Calculated properties

r2SCAN predicts that ZnICl (space group Pna21) has a heat of formation of -1.02 eV/atom.
r2SCAN gives BaHgO2 (space group R-3m) a static dielectric constant of 7.9.
Boltzmann equation in PET-OMAD (on a structure that the potential relaxed and DFT didn't) predicts that Be2ZrF8 (space group P-42m, no. 111) (temperature: 300) has a mean lattice thermal conductivity κL at 300 K (BTE, machine learning potential) of 6.80 W/m-K, a largest principal value of the lattice thermal conductivity tensor at 300 K (machine learning interatomic potential, phonon BTE) of 8.70 W/m-K, a MLIP-BTE phonon thermal conductivity at 300 K, minimised over all directions of 5.80 W/m-K, a lattice thermal conductivity anisotropy ratio κ_max/κ_min at 300 K (BTE, machine-learned potential) of 1.50, a mean lattice contribution to the thermal conductivity at 300 K with all elements monoisotopic (Boltzmann equation, machine-learnt potential) of 6.80 W/m-K and a mean relative phonon linewidth at 300 K (BTE, machine-learning potential) of 2.2 %.
r²SCAN+rVV10 with independent particles and HSE06's gap, at 589 nm gives rhombohedral BaTiO3 (space group R3m) a birefringence at 589 nm (if below the direct band gap) of 0.070 and a real part of the refractive index at 589 nm (provided the direct gap exceeds the photon energy) of 2.31.
r²SCAN+rVV10 predicts that Hg3Sb2O2F8 (space group P-1) has a computed Kane energy at the minimum direct band gap of 3.75 eV.
phonons alone in r²SCAN, at 300 K predicts that CaAg3O4 (space group Pm-3n, no. 223) has a r2SCAN electron mean free path at 300 K of 3.8 nm.
r²SCAN, for the best-conducting or the mean polarisation gives 3R-tantalum(IV) sulfide (space group R3m, no. 160) a threshold energy for interband transitions to give ε″ = 1 (most conductive or averaged polarisation) of 1.95 eV and a lowest plasmon energy for the electric field along the most conductive direction or averaged over directions of 1.16 eV.
r²SCAN+rVV10 gives KGeP (space group P63mc, no. 186) a heat of formation of -0.39 eV/atom.